First-principles data

We ran PET-MAD-S 1.6 (machine-learned potential) on tetragonal TaMoN (P4/nmm) (uniaxial strain ∥ [100]: -0.8%) and found that its E_strain is 0.894 meV/atom and its axial stress under uniaxial loading (tensile positive) is -2.824 GPa.
We ran GGA-PBEsol on a 2D slab of aluminum antimonide (uniaxial strain εyy = +1.5%, y in-plane and ⊥ shortest lattice vector) (remark: doubtful) and found that its E_strain is -0.785 meV/atom.
When rhombohedral CsTe2O6 (R-3m) (+2% biaxial strain in (11-20), no Poisson relaxation) is calculated with PET-MAD-S 1.6 (machine-learned potential) (remark: doubtful), the E_strain is 10.98 meV/atom and the mean biaxial stress (tension positive) is 5.259 GPa.
We ran PET-MAD-S 1.6 (machine-learned potential) on alpha-Si3N4 (P31c) (+1% biaxial strain in the (0001) plane, other dimensions held) and found that its E_strain is 3.466 meV/atom and its mean biaxial stress (tension positive) is 5.220 GPa.
We ran GGA-PBEsol on cubic yttrium platinum bismuthide (F-43m) (uniaxial strain ∥ [001]: +1.6%) and found that its E_strain is 2.194 meV/atom and its axial stress under uniaxial loading (tensile positive) is 1.816 GPa.
We ran PET-OMat-S (machine-learned potential) on trigonal RuCoNiSi6 (P3m1) ((10-10)-plane biaxial strain: +0.5%) and found that its E_strain is 0.362 meV/atom and its mean biaxial stress (tension positive) is 0.835 GPa.
We ran MACE-MPA-0 (machine-learned potential) on hexagonal titanium aluminide (P-6m2) ((0001)-plane biaxial strain: -3%) and found that its E_strain is 20.30 meV/atom and its mean biaxial stress (tension positive) is -7.091 GPa.
We ran SevenNet-0 (machine-learned potential) on a 2D slab of CrAsSe4 (strained -1.5% along both in-plane axes) and found that its E_strain is 2.534 meV/atom and its average in-plane stress (tensile positive) is -0.708 N/m.
We ran PET-OMat-S+D3(BJ) (machine-learned potential) on monoclinic ordered Ga0.25Al0.75N (Cm) ((001)-plane biaxial strain: -1.2%) and found that its E_strain is 3.723 meV/atom and its mean biaxial stress (tension positive) is -4.751 GPa.
When tetragonal WTiO4 (I-4m2) ((001)-plane biaxial strain: +2%) is calculated with PET-MAD-S 1.6 (machine-learned potential), the E_strain is 15.73 meV/atom and the mean biaxial stress (tension positive) is 10.81 GPa.
We ran GFN1-xTB (tight binding) on GaAl4P5 (R3m) (+1% biaxial strain in the (0001) plane) and found that its E_strain is 1.948 meV/atom and its mean biaxial stress (tension positive) is 1.440 GPa.
We ran GGA-PBE on orthorhombic ordered Sn0.25Si0.75 (Pmma) (uniaxial strain ∥ [010]: +4.5%) (remark: doubtful) and found that its E_strain is 12.54 meV/atom.
We ran PET-OMAD-S (machine-learned potential) on orthorhombic Ta2WCN2 (Amm2) (uniaxial strain ∥ [010]: -3%) and found that its E_strain is 13.09 meV/atom and its axial stress under uniaxial loading (tensile positive) is -12.39 GPa.
We ran PET-OMat-S (machine-learned potential) on monoclinic Si2CGe (Pm) (uniaxial strain ∥ [001]: +1.6%) and found that its E_strain is 1.920 meV/atom and its axial stress under uniaxial loading (tensile positive) is 2.548 GPa.
We ran GFN1-xTB (tight binding) on trigonal In4GaAlN6 (P3m1) (uniaxial strain ∥ [11-20]: -1%) and found that its E_strain is 0.445 meV/atom and its axial stress under uniaxial loading (tensile positive) is -0.924 GPa.
When α-zirconium monosilicide ((001)-plane biaxial strain: -3%) is calculated with PET-OMat-S (machine-learned potential), the E_strain is 31.40 meV/atom and the mean biaxial stress (tension positive) is -9.950 GPa.
We ran SevenNet-0 (machine-learned potential) on trigonal Nb2WCN2 (P3m1) (uniaxial strain ∥ [0001]: -0.8%) and found that its E_strain is 0.989 meV/atom and its axial stress under uniaxial loading (tensile positive) is -3.557 GPa.
We ran PET-OMat-S (machine-learned potential) on trigonal In4Al2As3Sb3 (P3m1) (uniaxial strain ∥ [11-20]: +1.6%) and found that its E_strain is 1.441 meV/atom and its axial stress under uniaxial loading (tensile positive) is 0.951 GPa.
When hexagonal TiMoRu6 (P-6m2) ((11-20)-plane biaxial strain: -0.8%) is calculated with PET-MAD-S 1.6 (machine-learned potential), the E_strain is 1.590 meV/atom and the mean biaxial stress (tension positive) is -2.403 GPa.
When rhombohedral ordered Sc0.8In0.2N (R-3m) ((0001)-plane biaxial strain: -1.5%) is calculated with GGA-PBEsol, the E_strain is 8.124 meV/atom and the mean biaxial stress (tension positive) is -7.504 GPa.
When HfTi2O6 (C2) (+1.5% shear strain between [010] and [100]) is calculated with GGA-PBEsol, the E_strain is 0.255 meV/atom and the shear stress σs is 0.261 GPa.
We ran Tersoff (force field) on rhombohedral ordered Si0.5Ge0.5 (R-3m) (uniaxial strain ∥ [11-20]: +1%) and found that its E_strain is 0.945 meV/atom and its axial stress under uniaxial loading (tensile positive) is 1.428 GPa.
When monoclinic PtPdNi2Si4 (Pm) ((010)-plane biaxial strain: +2%) is calculated with SevenNet-0 (machine-learned potential), the E_strain is 2.668 meV/atom and the mean biaxial stress (tension positive) is 1.580 GPa.
When triclinic La3Y3TaNbO14 (P1) (+1.6% biaxial strain in (001), no Poisson relaxation) is calculated with SevenNet-0 (machine-learned potential), the E_strain is 5.481 meV/atom and the mean biaxial stress (tension positive) is 3.681 GPa.